Task: estimate the r2SCAN meta-GGA result for an In atom (bonded to 6 O; 3.36 Å from the defect) at an O vacancy holding two H (charge +2; as one H on metal and a hydroxyl; the missing O was bonded to 2 In and 1 Zn; nearest metals Zn at 1.9 Å, In at 2.0 Å, In at 2.3 Å, In at 3.2 Å and In at 3.4 Å) in a-In-Zn-O (cation ratio In:Zn = 1:1) (remark: such values missed their lab check, which had only other elements; a learned potential made the glass).
Answer: C_Q(¹¹⁵In) -136 MHz and electric field gradient asymmetry parameter 0.76

Q: What does r2SCAN molecular dynamics give for one impact of a neutral 8 eV He atom on pristine tungsten (100) surface (target at 0 K, bombarded at normal incidence, line of incidence 1.63 Å from W in the surface plane and 1.06 Å from W 1.5 Å beneath it, depth zero at the highest host atom, negative on the vacuum side) (remark: one trajectory, not a mean)?
A: The distance between the projectile and the closest atom at time 23.4 fs is 1.43 Å, the distance between the projectile and the closest atom at time 26.6 fs is 1.53 Å, the distance between the projectile and the closest atom at time 39.5 fs is 1.75 Å, the distance between the projectile and the closest atom at time 48.3 fs is 2.36 Å, the distance between the projectile and the closest atom at time 52 fs is 2.79 Å and the distance between the projectile and the closest atom at time 59.2 fs is 3.66 Å.

Q: What does ωB97M-V/SMD//B3LYP-D4 with 12 explicit outer waters give for the aqueous half-reaction [MnO4]⁻ + e⁻ ⇌ [MnO4]²⁻ (remark: the method's mean absolute error on like measurements is 0.19 V)?
A: The standard redox potential (vs. SHE) is 1.31 V.

Task: estimate the r2SCAN+rVV10 result for one Ni atom on free-standing pristine monolayer 1H-MoS<sub>2</sub>, at 2% biaxial tension (remark: not checked against measurements).
Answer: activation energy for penetration of the sheet from the site where it lands 2.73 eV

Q: What does PBEsol on r2SCAN geometries give for Ge_In at the (111) CTB in InAs (indium monoarsenide) (F-43m) (ortho-twin, in the +1 charge state) (remark: not checked against measurements)?
A: The dopant segregation energy at the site closest to the fault plane, taken from the side of the polar fault with the lower dopant energy, negative values meaning segregation is favored is 0.019 eV and the dopant segregation energy at the most favorable site near the fault, taken from the side of the polar fault with the lower dopant energy, negative values meaning segregation is favored is -0.004 eV.

Q: What does HSE06 hybrid DFT give for substitutional Gd on the C site in zinc-blende carborundum (remark: a less sure level; a lower state may be missing; a charge may not be stable; not checked against measurements; 4f levels left out)?
A: The (+2/+1) CTL above the VBM is 1.59 eV and the (+2/+1) CTL below the CBM is 0.64 eV.

Q: What does r2SCAN+rVV10 give for the band of the rock of CH3 bonded to C (mixed with the C-C stretch of CH3 bonded to C; N-C stretch of CH3 bonded to N; the 3rd highest in wavenumber of 4 such; 2 modes per cell) at the reacting site after the step Hf(NEtMe)4 → Hf(NEtMe)3* + NEtMe* on clean Si(100)-p(2×2) with buckled dimers (in-plane cell area of 1.2 nm²) (remark: the product may have lower forms)?
A: The harmonic vibrational frequency of the band's lowest mode is 1000 cm⁻¹, the upper end of the band's harmonic frequency range is 1019 cm⁻¹, the harmonic IR band position for out-of-plane polarization is 1011 cm⁻¹ and the harmonic frequency for in-plane polarization is 1016 cm⁻¹.

Q: What does RPBE//rev-vdW-DF2 give for the reaction C2H4* + O* → CH2CH* + OH* on Cu(111)?
A: The barrier height from the separately adsorbed reactants is 1.09 eV.